formula & case & functional & remark & Pt 4f7/2 core-level binding energy (CLBE, Fermi-level reference, aligned to one measured peak) [eV] & Pt 4f7/2 relative binding energy (substrate line set to zero) [eV] & Pt 4f7/2 initial-state shift vs. the substrate line [eV] & final-state contribution to the Pt 4f7/2 core-level shift relative to the substrate peak [eV] \\
\hline
bare Pt(111) surface & surface Pt atom (bonded to 9 Pt, and to N of the adsorbate; 0.2 Å above the adsorbate-free surface's top heavy atom; one of 2 alike) beside intact adsorbed Hf(NMe2)4, areal coverage of 0.94 per square nanometer & r²SCAN ΔSCF on r²SCAN+rVV10 geometries & its lab check passed, but had no case like this & 71.60 & 0.54 & 0.28 & 0.26 \\